DFT results

| formula | space group | functional | result |
|---|---|---|---|
| LiSb₂Te₂ | Cm | r2SCAN+rVV10 | mean atomic volume 30 Å3/atom |
| zinc-blende magnesium sulfide | - | r2SCAN, averaged at 300 K, over all directions | avg. m_h* 1.58 m₀ |